DFT results

When the band of the O-H stretch of hydrogen-bonded OH bonded to Hf and Si (one mode per cell) at the reacting site before the step O-HfCl3* + iPrOH → O-HfCl2(OiPr)* + HCl (earlier: HfCl4 binds at O-H and loses Cl as HCl) on α-cristobalite SiO2(101) slab bearing 4.9 single silanols (≡Si-OH) per square nanometer of surface (1.6 nm² cell) is calculated with r2SCAN+rVV10 (remark: not checked against measurements), the IR band intensity per simulation cell (electric field along the surface normal) is 0.4 km/mol.